* La<sub>2</sub>CoAuC (P4/mmm, #123): optB88-vdW (remark: doubtful: the average over energy may be far from the value at the Fermi level itself, and can even change the other way) electronic DOS in a window of about ±0.2 eV centered on the Fermi energy 0.585 states/eV per atom
* Fe<sub>2</sub>Pt<sub>3</sub>Ni<sub>2</sub> (I4mm, #107): HISS net magnetization 1.32 μB/atom
* SrLaO4 (Cm): N12 electronic DOS in a window of about ±0.4 eV centered on the Fermi energy 1.067 states/eV per atom
* ordered BaSi<sub>0.25</sub>Ge<sub>0.75</sub> (Cm, #8): r2SCAN meta-GGA Debye characteristic temperature from elastic data 207.1 K
* FeCoPb (P63/mmc): TM electronic DOS in a window of about ±0.2 eV centered on the Fermi energy 0.936 states/eV per atom, near-E<sub>F</sub> spin polarization -61.82 %, highest spin magnetic moment among all atomic sites 2.830 μ_B
* OsO<sub>2</sub>F<sub>4</sub> (P6<sub>1</sub>, #169), under biaxial strain of +1% in the (0001) plane: r²SCAN+rVV10+SOC average volume per atom 13.1 Å³ per atom
* TiCr<sub>2</sub>Pd<sub>9</sub> (P4/mmm, #123): MACE-MPA-0 (machine-learned potential) (remark: without LO-TO splitting) ω<sub>max</sub>(Γ) 205 cm^-1
* Rb<sub>2</sub>Sn<sub>2</sub>O<sub>3</sub> (R-3m, #166), +2.4% [1-100]/[0001] shear strain: DFT (PBEsol) average nearest-neighbor distance ⟨d<sub>NN</sub>⟩ 2.335 Å, d<sub>min</sub>(O–first shell) 2.054 Å, longest O–X distance (X = first-shell neighbor) 2.059 Å
* BaAg<sub>2</sub>CuF<sub>8</sub> (I-4, #82): PBEsol+DMFT calculated band gap 0.00 eV
* Ta3ZnN (Cmcm), at 4 GPa: r2SCAN meta-GGA average volume per atom 13.9 Å³ per atom
* SnH<sub>2</sub>F<sub>2</sub> (C2/c, #15): rev-vdW-DF2 average volume per atom 13.7 Å³ per atom
* Ca<sub>2</sub>ZnO<sub>3</sub> (Immm, #71): RPA@r²SCAN formation energy -2.65 eV atom⁻¹